{"formula": "Ti2Si", "sg": "I4/mcm, no. 140", "case": "start: PBEsol", "xc": "G₀W₀@PBEsol", "electron lifetime at 2 eV (G0W0 on PBEsol) [fs]": 4.9, "PBEsol+G₀W₀ inelastic mean free path (IMFP) of 2 eV electrons [nm]": 1.3, "quasihole lifetime at 2 eV from one-shot GW on top of PBEsol [fs]": 3.3, "hot-hole inelastic scattering length at 2 eV by G0W0 starting from PBEsol [nm]": 1.1, "PBEsol+G₀W₀ inelastic mean free path (IMFP) of 5 eV electrons [nm]": 0.3}
{"formula": "dinickel boride", "sg": "I4/mcm, no. 140", "case": "start: PBEsol", "xc": "G₀W₀@PBEsol", "electron lifetime at 2 eV (G0W0 on PBEsol) [fs]": 5.7, "PBEsol+G₀W₀ inelastic mean free path (IMFP) of 2 eV electrons [nm]": 3.2, "quasihole lifetime at 2 eV from one-shot GW on top of PBEsol [fs]": 2.0, "hot-hole inelastic scattering length at 2 eV by G0W0 starting from PBEsol [nm]": 0.3, "PBEsol+G₀W₀ inelastic mean free path (IMFP) of 5 eV electrons [nm]": 1.3}
{"formula": "CaCu4Al8", "sg": "I4/mmm, no. 139", "case": "start: PBEsol", "xc": "G₀W₀@PBEsol", "electron lifetime at 2 eV (G0W0 on PBEsol) [fs]": 12.9, "PBEsol+G₀W₀ inelastic mean free path (IMFP) of 2 eV electrons [nm]": 9.7, "quasihole lifetime at 2 eV from one-shot GW on top of PBEsol [fs]": 14.8, "hot-hole inelastic scattering length at 2 eV by G0W0 starting from PBEsol [nm]": 8.1, "PBEsol+G₀W₀ inelastic mean free path (IMFP) of 5 eV electrons [nm]": 1.3}
{"formula": "Au3Tl2Te2", "sg": "I213", "case": "start: PBEsol", "xc": "G₀W₀@PBEsol", "electron lifetime at 2 eV (G0W0 on PBEsol) [fs]": 6.7, "PBEsol+G₀W₀ inelastic mean free path (IMFP) of 2 eV electrons [nm]": 2.4, "quasihole lifetime at 2 eV from one-shot GW on top of PBEsol [fs]": 17.7, "hot-hole inelastic scattering length at 2 eV by G0W0 starting from PBEsol [nm]": 4.8, "PBEsol+G₀W₀ inelastic mean free path (IMFP) of 5 eV electrons [nm]": 1.2}
{"formula": "L12 CoPd3", "xc": "G₀W₀@PBEsol", "electron lifetime at 2 eV (G0W0 on PBEsol) [fs]": 3.2, "PBEsol+G₀W₀ inelastic mean free path (IMFP) of 2 eV electrons [nm]": 3.5, "PBEsol+G₀W₀ inelastic mean free path (IMFP) of 5 eV electrons [nm]": 2.0, "quasihole lifetime at 2 eV from one-shot GW on top of PBEsol [fs]": 1.9, "hot-hole inelastic scattering length at 2 eV by G0W0 starting from PBEsol [nm]": 0.6, "PBEsol-based G₀W₀ electron inelastic mean free path ratio (majority over minority spin) at 2 eV": 4.9}
{"formula": "Zr3NbC4", "sg": "R-3m, no. 166", "case": "start: PBEsol", "xc": "G₀W₀@PBEsol", "electron lifetime at 2 eV (G0W0 on PBEsol) [fs]": 9.7, "PBEsol+G₀W₀ inelastic mean free path (IMFP) of 2 eV electrons [nm]": 4.7, "quasihole lifetime at 2 eV from one-shot GW on top of PBEsol [fs]": 13.5, "hot-hole inelastic scattering length at 2 eV by G0W0 starting from PBEsol [nm]": 5.3, "PBEsol+G₀W₀ inelastic mean free path (IMFP) of 5 eV electrons [nm]": 1.1}